Calculated properties

crystal  space group  system  functional  ionization energy [eV]
GaAl2As3  -  (010)-oriented slab, parent-cubic {110} orientation, thickness of about 12 Å, with replacement of the outermost arsenic by phosphorus  revPBE  5.22
trigonal NbGaC2  P-3m1  (11-20) facet, film 3.5 angstroms in thickness  DFT-PBEsol  4.64
SnGe5  P3m1  (11-20) surface, 8.4 Å film, hydrogen-capped  DFT-PBE  4.52
trigonal Pb3STe2  P-3m1  (10-10) facet, film 3.9 angstroms in thickness  DFT-PBE  4.12